Simulation summary

Calculations on Hf₁₁N₁₂(0001) surface (No. 166) with r2SCAN (remark: on (0001), O next to Hf, H to N) yield a r2SCAN dissociative adsorption energy of H₂O (adjacent fragments) of -1.76 eV.
Calculations on the (112) surface of ScCoPt5Sn (P4/mmm) with r2SCAN (remark: on (112), O next to Sc, H to Pt) yield a r2SCAN dissociative adsorption energy of H₂O (adjacent fragments) of -1.28 eV.
Calculations on TaNi₄Bi(0 0 1) surface (No. 129) with r2SCAN (remark: on (001), O nearest to Bi, H to Ni and Ta) yield a r2SCAN dissociative adsorption energy of H₂O (adjacent fragments) of 0.81 eV.
Calculations on the (0001) surface of Zr5N6 (P-3m1) with r2SCAN (remark: on (0001), O next to Zr, H to N) yield a r2SCAN dissociative adsorption energy of H₂O (adjacent fragments) of -1.10 eV.
Calculations on the (10-10) surface of CaNiPt4 (P-6m2) with r2SCAN (remark: on the CaPt side of (10−10), O next to Ca, H to Pt) yield a r2SCAN dissociative adsorption energy of H₂O (adjacent fragments) of -1.74 eV.
Calculations on Mn₃N(0 0 1) surface (No. 139) with r2SCAN (remark: on the first side of (001), O next to Mn, H to N) yield a r2SCAN dissociative adsorption energy of H₂O (adjacent fragments) of -0.18 eV.